With r2SCAN meta-GGA, we obtain for In2Ga5Sb7 [R3m] a bulk modulus K of 49 GPa.
With HSE06 hybrid DFT, we obtain for monoclinic SrTeF6 [#12] a V/N of 22.7 Å^3/atom.
With optB88-vdW, we obtain for cubic TaTiW2 [#225] a ΔHf of -0.04 eV/atom.
With r2SCAN meta-GGA, we obtain for rhombohedral B5N2P2Sb [#160] (remark: doubtful) a density of states N(E) averaged over approximately EF ± 0.2 eV of 0.137 states/eV per atom.
Calculations on cubic Sr3NF3 [#221] with DFT-LDA yield a ΔHf of -2.93 eV/atom.
With r2SCAN meta-GGA, we obtain for tetragonal TiZn [#129] (on the lattice of TiAg) a calculated Eg of 0.00 eV.
Calculations on tetragonal Y2ZrP3 [#139] (+0.5% biaxial strain in the (001) plane) with rev-vdW-DF2 yield a density of states N(E) averaged over approximately EF ± 0.2 eV of 0.268 states/eV per atom, a strain-induced change in total energy of 0.847 meV/atom and a half-trace of the in-plane stress tensor (compression negative) of 1.362 GPa.
Calculations on YTi5Al4 [P4/mmm] (on the lattice of YSc5Al4) with PBEsol+SOC yield a magnetization M of 0.31 μB/atom.